According to HSE06, MnTi3O8 (C2/m) (remark: the magnetic order is undecided) has a net magnetic moment of 0.25 μB per atom.

According to r2SCAN+rVV10, CdIn10GeTe13Se5 (P1) has a net magnetic moment of 0.00 μB per atom.

At the r²SCAN level, Lu2O2Te (I4/mmm) shows a net magnetic moment of 0.00 μB per atom.

At the r²SCAN level, Cs4LiSnWO3F9 (R3m) shows a net magnetic moment of 0.00 μB per atom.

At the r²SCAN level, LiV4O10 (C2/m) (remark: the magnetic order is undecided) shows a net magnetic moment of 0.00 μB per atom.

At the r²SCAN level, PdAl4F15 (C2/c) (remark: the magnetic order is undecided) shows a net magnetic moment of 0.05 μB per atom.

According to r²SCAN, Zr3B2N2 (R-3m) has a net magnetic moment of 0.00 μB per atom.

According to r²SCAN, ordered Cd0.5Zn0.5In2Se2S2 (F-43m) has a net magnetic moment of 0.00 μB per atom.

According to r²SCAN, Ho2Pt (I4/mcm) (remark: 4f moments left out) has a net magnetic moment of 0.00 μB per atom.

According to HSE06, ZnSiSb2 (I-42d) has a net magnetic moment of 0.00 μB per atom.

According to r²SCAN, HfCu (Cmcm) has a net magnetic moment of 0.00 μB per atom.

At the r²SCAN level, HgSc7N7 (P4/mmm) shows a net magnetic moment of 0.00 μB per atom.

According to HSE06, CaZn(SO4)2 (C2/m) has a net magnetic moment of 0.00 μB per atom.

At the r²SCAN level, KPb2Cl5 (P21/c) shows a net magnetic moment of 0.00 μB per atom.

According to r²SCAN, ordered Mg0.8Zn0.2O (Cmmm) has a net magnetic moment of 0.00 μB per atom.

According to r²SCAN, Ta2SiB3 (Cmcm) has a net magnetic moment of 0.00 μB per atom.